DFT results

Calculations on a surface Hf atom (bonded to 6 O, and to Cl of the adsorbate; 1.8 Å below the adsorbate-free surface's top heavy atom; one of 3 alike) beside reacted ZrCl4 (split into Cl3Zr (on Hf and O) and Cl (on Hf)) on OH-terminated m-HfO2(-111) (terminal OH: 2.3 nm⁻², bridging OH: 2.3 nm⁻²) (θ = 0.76 nm⁻²) with r2SCAN ΔSCF on r2SCAN+rVV10 geometries (remark: its lab check passed, but had no case like this; other products may be lower; less sure for a transition metal in a compound) yield a Hf 4f7/2 binding energy shift relative to the substrate peak of 0.09 eV, an initial-state Hf 4f7/2 chemical shift referenced to the substrate signal of 0.08 eV and a final-state contribution to the Hf 4f7/2 core-level shift relative to the substrate peak of 0.01 eV.
With r2SCAN ΔSCF on r2SCAN+rVV10 geometries, we obtain for a Hf atom (bonded to 4 Cl, and to 2 O of the surface) of intact adsorbed HfCl4 on α-cristobalite SiO2(101) with 4.9 Q³ silanols/nm² (θ = 0.61 nm⁻²) (remark: not checked against measurements; less sure for a transition metal in a compound) a Hf 4f7/2 chemical shift referenced to the hafnium atom bonded to 4 Cl in the free HfCl4 molecule of -0.80 eV, a Hf 4f7/2 XPS shift due to initial-state effects, relative to Hf with 4 bonded Cl neighbors in HfCl4 vapor of -0.03 eV and a Hf 4f7/2 core-level shift minus its initial-state part, relative to Hf bonded to 4 Cl in gas-phase HfCl4 of -0.77 eV.